DFT results

β-Si₃N₄(0001) termination carrying 6.0 NH₂ + 6.0 NH per nm², surface N atom (bonded to H and Si, and to Hf of the adsorbate; accepting an H bond from N, donating an H bond to N; 0.1 Å above the adsorbate-free surface's top heavy atom) beside the adsorbed product of the step N-Hf(C5H5)(NMe2)2* + N2H4 → N-Hf(C5H5)(NMe2)(NHNH2)* + HNMe2 (earlier: HfCp(NMe2)3 binds at N-H and loses NMe2 as HNMe2), surface coverage 0.67 nm⁻² by HSE06 ΔSCF on r²SCAN+rVV10 geometries (remark: its lab check passed, but had no case like this; the product may have lower forms) -> BE(N 1s) relative to E_vac of the surface prior to adsorption (single-line experimental calibration) 400.36 eV, binding energy offset of the nitrogen 1s photoemission peak from the substrate's own peak -0.08 eV